DFT results

## Bi2O2Se [I4/mmm]
AM05 results
remark: without LO-TO splitting
highest zone-center phonon: 441 cm-1

## NaKZnS2 [P3m1]
PET-OMat-S (machine-learned potential) results
remark: without LO-TO splitting
highest zone-center phonon: 312 cm-1

## Pb5S4Se [C2/m]
r2SCAN results
remark: without LO-TO splitting
highest zone-center phonon: 217 cm-1

## SnWO5 [Amm2], lattice parameters set to IrWO5 values
PBEsol results
remark: without LO-TO splitting
highest zone-center phonon: 1041 cm-1

## Sn6Si3Ge [R3m], -0.5% uniaxial strain along [11-20]
PBEsol results
remark: without LO-TO splitting
highest zone-center phonon: 355 cm-1

## BaCa2I6 [R-3m], on the lattice of BaPb2I6
r2SCAN+rVV10 results
remark: without LO-TO splitting
highest zone-center phonon: 198 cm-1

## AZTS [I-42m], under biaxial strain of -0.5% in the (110) plane
HSE06 results
remark: without LO-TO splitting
highest zone-center phonon: 346 cm-1

## ScAlPAs [R3m], under biaxial strain of -0.5% in the (11-20) plane
r2SCAN results
remark: without LO-TO splitting
highest zone-center phonon: 425 cm-1